{"formula": "diamond-cubic Ge", "sg": "Fd-3m", "case": "Zr_Ge defect, using elemental reference phases for the atomic chemical potentials", "xc": "r²SCAN with HSE06 band edges", "remark": "an unsure finite-size correction; not checked against measurements", "formation energy with Fermi level in mid gap [eV]": 1.45, "most stable charge with Fermi level in mid gap [e]": 0.00}